Simulation summary

- protonolysis reaction SiHCl3(g) + HCOOH(g) → SiHCl2OCHO(g) + HCl(g): PW6B95-D3(BJ)//ωB97X-D3(BJ) reaction enthalpy at 298 K 5.7 kJ/mol
- β-ZrF4(100) bearing one additional ZrF4 unit, reaction Zr* + 4 F* + 2 Ga(NMe2)3(g) → ZrF2(NMe2)2(g) + 2 GaF(NMe2)2(g) at the added Zr atom (originally bonded to 6 F), lateral cell area of 1.54 nm²: HSE06-D3(BJ)//r2SCAN+rVV10 (remark: r2SCAN+rVV10 missed its lab check on which materials etch) overall reaction energy per atom removed 2.45 eV
- isolated system of one neutral titanium atom and one neutral silver atom, lowest electronic state found, head-on collision, vs. center-of-mass energy: scalar-relativistic MP2 (remark: not checked against measurements) distance of closest approach (at 1 eV) 1.966 Å, distance of closest approach (at 3 eV) 1.818 Å, distance of closest approach (at 10 eV) 1.563 Å, distance of closest approach (at 30 eV) 1.319 Å, distance of closest approach (at 100 eV) 1.048 Å, distance of closest approach (at 300 eV) 0.816 Å
- bare Ru(0001), surface Ru atom (bonded to 9 Ru, and to Cl of the adsorbate; level with the adsorbate-free surface's top heavy atom; one of 4 alike) beside intact adsorbed MoCl5, coverage 0.99 per nm²: r2SCAN+rVV10 shortest bond length Ru-Ru 2.57 Å, longest bond length Ru-Ru 2.75 Å, bond length Ru-Cl (to the adsorbate) 2.55 Å
- pristine tungsten (110) substrate, C atom (in CO; bonded to O, and to 4 W of the surface) of reacted CO2 (split into CO (on W) and O (on W)), adsorption density 0.88 nm⁻²: r2SCAN+rVV10 (remark: other products may be lower) bond length C-O 1.26 Å, shortest bond length C-W (to the surface) 1.99 Å, longest bond length C-W (to the surface) 2.70 Å, height above the adsorbate-free surface's top heavy atom 1.4 Å
- Mn substituting for one Mo atom 0.7 Å beneath the stepped Mo(321) surface: r2SCAN+rVV10 on rescaled rev-vdW-DF2 geometries (remark: the same calculation in rev-vdW-DF2 missed its lab check on pure metals) substitution energy (Mn taken from a free Mn atom, Mo returned to solid Mo) -3.55 eV
- Ge dangling bond with three Ge back-bonds in the near-interface region of Ge(001) covered by GeO2, 1.5 Å into the Ge from interface 2, total charge 0, reaction: Ge• + HF → Ge-F + H: LC-ωPBE (remark: one path at one site in one model; the released atom ends up bonded, not free; the reactants have a lower arrangement; not checked against measurements) energy of the initial state relative to the neutral dangling bond alone and HF in the gas 0.10 eV
- tetragonal (P42/nmc) Hf0.5Zr0.5O2 with Si on 6.25% of the cation sites, clamped to the polar phase's (111) plane at +3% biaxial strain, in its own lowest orientation, one quasi-random Hf15Zr15Si2O64 cell: r2SCAN+rVV10 (remark: the tetragonal cell is distorted, and is tetragonal only on average) effective coordination number of O 3.0, mean bond length of O 2.073 Å
- hydrogenated amorphous SiCN with 39 atomic percent hydrogen (simulated as Si36N22C28H54), reaction Si-N + HF → Si-F + H-N of one molecule with one Si-N bond, lowest identified by screening such bonds: PBE0-D3(BJ) on r2SCAN+rVV10 geometries (remark: the same calculation in r2SCAN+rVV10 missed its lab check on reaction energies; the glass is a bond-switching model) reaction energy (from the free gas and the empty glass, negative if favourable) -2.08 eV
- clean α-Al2O3(0001) slab, Si atom (in H5Si2; bonded to 2 H and Si, and to O of the surface) of reacted Si2H6 (split into H5Si2 (on O) and H (on Al)), adsorption density 0.73 nm⁻²: r2SCAN+rVV10 (remark: other products may be lower) shortest bond length Si-H 1.48 Å, longest bond length Si-H 1.58 Å, bond length Si-Si 2.35 Å, bond length Si-O (to the surface) 1.68 Å, height above the adsorbate-free surface's top heavy atom 1.8 Å
- the gas-phase dissociation MoCl(OMe) → MoCl + OCH3: CCSD(T)//ωB97X-D3(BJ) (remark: not checked against measurements) bond dissociation energy at 0 K 3.66 eV
- one H2 molecule on free-standing graphene with a single C vacancy: r2SCAN+rVV10 (remark: r2SCAN+rVV10 missed its lab check on the few such cases measured; one such state, which may not be the lowest) energy relative to the free gas (dissociated and chemisorbed) -3.24 eV
- reaction SiH3-OH + F⁻ (Si–O cleavage, aq), 3 additional explicit water molecules, 1 M etchant, associative mechanism: LC-ωPBE-D3(BJ)/SMD//B3LYP-D4 (remark: this method missed its lab check; rough, as its top isn't a saddle) Gibbs energy barrier at 25 °C (largest rise from the reactants or any minimum reached first) 86.7 kJ/mol, log10 of the Eyring rate per bond in s⁻¹ (25 °C, 1 mol/L of etchant) -2.4
- tetragonal titanium aluminum nitride TiAlN2 [No. 141], gold dopant on a nitrogen site, chemically ordered alloy: optB86b-vdW on r2SCAN geometries (remark: not checked against measurements) solution energy (against bulk Au and N2) 9.62 eV
- c-silicon, magnesium in an interstitial position, lowest-energy structure taken separately for each charge: DD-r2SCAN transition level above valence band (+2/+1) 0.85 eV, pressure coefficient of the transition level's height above the valence band (+2/+1) -10 meV/GPa, pressure coefficient of the transition level's depth below the conduction band (+2/+1) -7 meV/GPa [lab value: Si (Fd-3m): defect level below the conduction band = 0.25 eV (for Mg, double donor, second level, interstitial Mg, absorption and ESR)]
- the gas-phase dissociation RuCpH → RuCp + H: r2SCAN-D4//ωB97X-D3(BJ) (remark: not checked against measurements) bond dissociation energy at 0 K 3.25 eV
- non-crystalline In–Ga–Zn oxide with [In]:[Ga]:[Zn] = 10:1:1, O atom (bonded to 3 In; 3.83 Å from the defect) at an O vacancy holding two H (charge 0; as two H on metals; the missing O was bonded to 3 In; nearest metals In at 1.7 Å, In at 2.3 Å, In at 2.3 Å, In at 3.1 Å and In at 3.6 Å): r2SCAN meta-GGA (remark: such values missed their lab check; a learned potential made the glass) quadrupole coupling C_Q of ¹⁷O 4.45 MHz, field-gradient asymmetry η 0.22
- a-In-Ga-O (cation ratio In:Ga = 1:2), O atom (bonded to 1 In and 3 Ga; to 1 In and 2 Ga without the defect; 3.02 Å from the defect) at interstitial H (charge -1; as a hydroxyl; nearest metals Ga at 2.3 Å, Ga at 2.5 Å, In at 2.7 Å, Ga at 2.9 Å and In at 3.1 Å): HSE06 on r2SCAN geometries (remark: such values missed their lab check; a learned potential made the glass; metals trap two of the electrons, and in HSE06 such forms are almost never as stable as charge +1) quadrupole coupling C_Q of ¹⁷O -3.78 MHz
- substitutional W at a top-layer Si site of the Si-terminated TaSi2(10-12) surface: BEEF-vdW on rescaled rev-vdW-DF2 geometries (remark: the same calculation in rev-vdW-DF2 missed its lab check on pure metals) substitution energy (W taken from solid W, Si returned to solid Si) 2.99 eV, segregation energy (from the like site 4.2 Å deep, negative if this site is favored) 0.64 eV
- the aqueous cleavage of the Si-O bond of Si(OSiH3)2(OH)-OSiH3 (a cluster model of SiO2) by HF2⁻ with NH4⁺, 3 further explicit waters, etchant at 1 mol/L, its parts already together, associative path: ωB97M-V/SMD//B3LYP-D4 (remark: this method missed its lab check; the change with temperature is unreliable) Gibbs energy barrier at 80 °C (largest rise from the reactants or any minimum reached first) 68.3 kJ/mol, log10 of the Eyring rate per bond in s⁻¹ (80 °C, 1 mol/L of preassociated etchant) 2.8
- diffusion of V_Ni along the Σ3 (112) symmetric tilt grain boundary with a [1-10] tilt axis in CsCl-type NiAl: DFT (PBEsol) (remark: not checked against measurements; may depend on the cell's width) segregation energy from the same defect in bulk NiAl (negative if bound) -0.01 eV
- the reaction Hf(HN(CH3)2)(N(CH3)2)N* → Hf(N(CH3)2)N* + HN(CH3)2* on Hf/N-terminated HfN(100): rev-vdW-DF2 (remark: this method missed its lab check; the program warned about an electronic state) activation barrier from the adsorbed reactant 0.66 eV
- bare Ge(100), with buckled dimers (p(2×2)), B atom (in BCl2; bonded to 2 Cl, and to Ge of the surface) of reacted BCl3 (split into BCl2 (on Ge) and Cl (on Ge)), coverage 0.78 per nm²: r2SCAN ΔSCF on r2SCAN+rVV10 geometries (remark: not checked against measurements; other products may be lower; less sure, as electrons probably drifted into a level that the hole pulls down) core-level B 1s binding-energy shift (relative to B bonded to 3 Cl in gaseous BCl3) -4.07 eV, final-state (screening) part of the B 1s shift (relative to B bonded to 3 Cl in gaseous BCl3) -3.03 eV
- NH2/NH-terminated amorphous Si3N4 (4.3 NH2/nm², 4.3 NH/nm²), tricarbonyl(trimethylenemethane)ruthenium adsorbed on a full inhibitor layer of methanesulfonic acid (bound by MeSO3H + NH2* → CH3SO3* + NH3; 3.4 per nm²), less one molecule per cell,, lateral cell area: 1.16 nm²: r2SCAN+rVV10 (remark: one patch of a glass that a learned potential made; the slab has a lower form) shortest distance from the molecule's O to the surface's H 2.28 Å, height of the precursor's Ru above the undisturbed layer's top heavy atom 1.3 Å, net Bader charge of the adsorbed molecule -0.01 e
- gas-phase reaction MoFCl5 → MoCl5 + F: r2SCAN-D4//PBE0-D3(BJ) bond dissociation enthalpy at 298 K 316.7 kJ/mol
- non-crystalline In–Ga–Zn oxide with [In]:[Ga]:[Zn] = 2:3:1, Ga atom (bonded to 4 O; 2.92 Å from the defect) at interstitial H (charge -1; as H on metal; nearest metals In at 1.8 Å, In at 2.1 Å, Ga at 2.9 Å, In at 3.0 Å and Ga at 3.4 Å): HSE06 on r2SCAN geometries (remark: such values missed their lab check; a learned potential made the glass; usually not the lowest form at this charge) quadrupole coupling C_Q of ⁷¹Ga 12.8 MHz
- an O vacancy near the interface of amorphous HfO2 on amorphous InGa3Zn2O8, 6.3 Å into the amorphous InGa3Zn2O8 from interface 1, total charge 0, reaction: the O vacancy + H2 → 2 H on its cations: HISS (remark: one path at one site in one model; an end point may not be fully relaxed; the path dips below its start; not checked against measurements) forward barrier 0.89 eV, reaction energy (final less initial state) -0.76 eV
- reactant complex of the gas-phase oxidative addition Ru(dmbd)(CO)2 + SiH2Cl2 → RuH(SiHCl2)(dmbd)(CO)2, singlet; dmbd: 2,3-dimethylbutadiene: PW6B95-D3(BJ)//ωB97X-D3(BJ) (remark: not checked against measurements) enthalpy at 298 K relative to the separated reactants -53.3 kJ/mol
- clean (0001) surface of cobalt, reaction CoCp2 → C10H9Co* + H* (by C-H scission; CoCp2 = bis(cyclopentadienyl)cobalt) at a full inhibitor layer of aniline (bound by aniline → C6H6N* + ½ H2; 2.0 per nm²), lateral cell area: 1.47 nm²: optB88-vdW//r2SCAN+rVV10 (remark: not checked against measurements; an unconfirmed saddle; its electronic state is in doubt; the inhibitors move aside, over an unknown barrier) activation barrier (from the adsorbed state) 1.05 eV
- zinc-blende BP [F-43m], Cl on P's site, charge +2, no free-carrier scattering: PBEsol (partly with r2SCAN force constants) + T-matrix and Boltzmann transport (remark: the same calculation in r2SCAN missed its lab check on dopants that give free carriers; from a small supercell, whose images affect the defect strongly) threshold defect concentration (lowering the lattice thermal conductivity at 300 K by 10%) 1.9e+18 cm⁻³, threshold defect concentration (lowering the lattice thermal conductivity at 300 K by 50%) 3.9e+19 cm⁻³
- reaction SnH3(NiPr2)(g) → SnH2(NiPr2)(g) + H(g): B2GP-PLYP-D3(BJ)//ωB97X-D3(BJ) (remark: not checked against measurements) bond dissociation energy at 0 K 2.89 eV
- gas-phase reaction SePhCl → SeCl + Ph: a collision-limit estimate on ωB97M-V//PBE0-D3(BJ) (remark: not checked against measurements) log10 of an upper bound on the high-pressure rate constant in s⁻¹ (200 °C) -15.2, log10 of an upper bound on the high-pressure rate constant in s⁻¹ (300 °C) -9.4, log10 of an upper bound on the high-pressure rate constant in s⁻¹ (400 °C) -5.3